First-principles data

[anisotropic Eliashberg theory in PBEsol] ErGa3 (Pm-3m): T_c obtained by solving the anisotropic Eliashberg equations = 1.8 K
[anisotropic Eliashberg theory in PBEsol] Ti₅ON₄ (R-3m, no. 166): T_c obtained by solving the anisotropic Eliashberg equations = 20.9 K
[anisotropic Eliashberg theory in PBEsol] HfTeS (P-3m1, no. 164) (remark: relaxed again to a volume 9% smaller than its try's): T_c obtained by solving the anisotropic Eliashberg equations = 0.0 K
[anisotropic Eliashberg theory in PBEsol] BeCo₃Si₄ (R-3m, no. 166): T_c obtained by solving the anisotropic Eliashberg equations = 0.3 K
[anisotropic Eliashberg theory in PBEsol] TiVTc2 (Fm-3m): T_c obtained by solving the anisotropic Eliashberg equations = 0.8 K
[anisotropic Eliashberg theory in PBEsol] Nb4MoGaAl2 (I4/mcm): T_c obtained by solving the anisotropic Eliashberg equations = 6.9 K
[anisotropic Eliashberg theory in PBEsol] PaTh₃C₄ (Cmmm, no. 65): T_c obtained by solving the anisotropic Eliashberg equations = 15.5 K